Simulation summary

Within MS-B86bl, a neutral Ag monovacancy in Ca-Ag-Zn compound CaAg2Zn2 in #139 (25-atom cell, from the pure elements) (remark: doubtful: it includes the strain energy of another functional's geometry) is found to have a defect formation enthalpy ΔH_f of 0.84 eV.
Within r2SCAN+rVV10, Ni substituting for Li in Na2Li2RuO4 in C2/m (1 in 6) (remark: not the ground state) is found to have a total spin magnetic moment of the cell of 7 Bohr magnetons and a maximum spin magnetic moment on a single atom of 1.342 Bohr magnetons.